rev-vdW-DF2 gives a sheet of WVS4 (space group Pmmn) (2 layers) a work function of 6.08 eV.
DFT (r2SCAN) predicts that a (010)-oriented surface of HfZr₅N₆ (space group No. 12) (thickness t = 9.6 Å) has a work function of 2.58 eV.
DFT (PBE) gives a (100)-oriented surface of WAs₂ (space group No. 12) (thickness t = 15.8 Å) a work function of 4.51 eV.
RPBE+D3 predicts that a (110)-oriented surface of AlCu (space group No. 123) (thickness t = 7.9 Å) has a work function of 4.43 eV.
DFT (PBEsol) predicts that a (11-20)-oriented surface of RuNi (space group No. 166) (thickness t = 5.2 Å) has a work function of 4.65 eV.
DFT-LDA predicts that a Sn atom occupying a Ge lattice site (Sn_Ge) in a sheet of Al₂PbGeI₂ (substituted fraction x = 1/4) (remark: doubtful) has a work function of 4.30 eV.
DFT (PBEsol) predicts that a (101)-oriented surface of Pt₃Al (space group No. 140) (thickness t = 4.5 Å) has a work function of 5.34 eV.
DFT-LDA predicts that the (100) surface of In3GaTe4 (space group I-42m) (12.3 Å film) has a work function of 4.81 eV.